DFT results

| crystal | symmetry | system | functional | remark | energy relative to the C2/m ordering with 38% unlike pairs [meV atom⁻¹] |
|---|---|---|---|---|---|
| Cr2 N7 Ti5 | C2/m, #12 | C2/m order with 33% unlike pairs | DFT (PBE) | doubtful: it includes the strain energy of another functional's geometry | -10.84 |
| In2 N7 Sc5 | C2/m, #12 | C2/m order with 33% unlike pairs | DFT (PBE) | - | 0.052 |